DFT results

Within r²SCAN+rVV10, the Ga_B defect in hexagonal boron nitride (5.56% Ga substitution) is found to have a lattice constant a of 2.520 Å, a lattice constant c of 6.600 Å, a mean distance from the doped site to its 3 nearest neighbours of 1.788 Å and a change in volume per atom of 2.742 %.
Within r2SCAN, Mn2NbZr in No. 225 is found to have a lattice constant a of 6.229 Å.
Pb substituting for Ag in NaAgIn2Te4 in I-4 (1 in 4) was studied in r2SCAN, where its lattice constant a equals 6.887 Å, its lattice constant c equals 12.66 Å, its mean distance from the doped site to its 4 nearest neighbours equals 3.139 Å and its change in volume per atom equals 3.705 %.
Within PBEsol, the In_Si defect in epsilon-iron monosilicide (substituted fraction x = 1/16) is found to have a lattice constant a of 4.444 Å, a mean distance from the doped site to its 13 nearest neighbours of 2.628 Å and a change in volume per atom of 2.822 %.
B substituting for C (site 2 of 4) in NaC4N3 in P-1 (3.12% B) was studied in r2SCAN, where its lattice constant a equals 3.673 Å, its lattice constant b equals 7.725 Å, its lattice constant c equals 9.290 Å, its mean distance from the doped site to its nearest neighbour equals 1.279 Å and its change in volume per atom equals 0.856 %.
Within r2SCAN, Zr substituting for Ta in Ta3Al in Pm-3n (1 in 24) is found to have a lattice constant a of 5.193 Å, a mean distance from the doped site to its 14 nearest neighbours of 3.063 Å and a change in volume per atom of 0.817 %.
The Sn_Bi defect (site 1 of 4) in Bi8Te3 in No. 166 (12.5% Sn substitution) was studied in rVV10, where its lattice constant a equals 4.538 Å, its lattice constant c equals 67.04 Å, its mean distance from the doped site to its 6 nearest neighbours equals 3.297 Å and its change in volume per atom equals -1.385 %.
Within r2SCAN, CuNaPRb in No. 11 is found to have a lattice constant a of 6.236 Å, a lattice constant b of 5.265 Å and a lattice constant c of 6.434 Å.
Cu3TiZn4 in No. 123 was studied in r2SCAN, where its lattice constant a equals 3.932 Å and its lattice constant c equals 6.840 Å.
KLuO2 in P63/mmc was studied in HSE06, where its lattice constant a equals 3.383 Å, its lattice constant c equals 12.41 Å, its density equals 6.646 g/cm³, its mean distance to the nearest neighbour equals 2.388 Å and its shortest distance between two atoms equals 2.261 Å.
FeMnSn4 in No. 97 was studied in r2SCAN, where its lattice constant a equals 6.694 Å and its lattice constant c equals 5.382 Å.
The Mg_Al defect in A15 AlMo3 in No. 223 (substituted fraction x = 1/8) was studied in r2SCAN, where its lattice constant a equals 4.953 Å, its mean distance from the doped site to its 12 nearest neighbours equals 2.788 Å and its change in volume per atom equals 0.451 %.